| formula | symmetry | case | method | remark | formation energy [eV per atom] | measured |
|---|---|---|---|---|---|---|
| AsCCsLu2 | P4mm, No. 99 | - | DFT-PBEsol | - | -0.36 | - |
| MgZnO2 | P3m1 | P3m1 order with 33% unlike pairs | DFT-PBE | - | -2.05 | - |
| Pb3SSe4Sn2 | Cm, No. 8 | - | SCAN | doubtful: it includes the strain energy of another functional's geometry | -0.49 | - |
| ZrNbN2 | P4/mmm | - | DFT-PBEsol | - | -1.57 | - |
| As3B3GaSb | Ima2, No. 46 | - | DFT-PBEsol | - | 0.21 | - |
| Cd4HgS6Zn | Cm, No. 8 | - | DFT-PBE | - | -0.57 | - |
| cubic Mg2Sn | - | - | DFT (LDA) | - | -0.19 | formation enthalpy -80.5 kJ/mol, or -0.278 eV/atom (CaF2 type (C1), 298 K) |
| 3R-MoSSe | - | - | optB88-vdW | - | -0.88 | - |
| ordered GaP0.5Sb0.5 | P-4m2, No. 115 | P-4m2 chemical order, 50% hetero-pairs | DFT (r2SCAN) | - | -0.30 | - |
| ZrSiC2 | P63mc | - | DFT (r2SCAN) | doubtful: it includes the strain energy of another functional's geometry | -0.11 | - |
| In3AlSb4 | Amm2 | - | DFT-PBE | - | -0.12 | - |
| Co2Ge2MnRu | P-3m1, No. 164 | - | PET-OMat-S (machine-learned potential) | - | -0.22 | - |